When ThMgGe2 [I4/mmm] is calculated with DFT (r2SCAN), the worst-axis resistivity scaling figure of merit ρ<sub>0</sub> × λ is 310 ×10⁻¹⁶ Ω m².
We ran DFT (r2SCAN) on rhombohedral Zr<sub>6</sub>CO [R32, rhombohedral] and found that its worst-axis resistivity scaling figure of merit ρ<sub>0</sub> × λ is 36.9 ×10⁻¹⁶ Ω m².
When Sc12RhIn3 [P4/mmm] is calculated with DFT (r2SCAN), the worst-axis resistivity scaling figure of merit ρ<sub>0</sub> × λ is 42.6 ×10⁻¹⁶ Ω m² and the transport spin polarisation is 11 %.
When tetragonal Mg<sub>4</sub>PdZn [I422, tetragonal] is calculated with DFT (r2SCAN), the worst-axis resistivity scaling figure of merit ρ<sub>0</sub> × λ is 12.9 ×10⁻¹⁶ Ω m².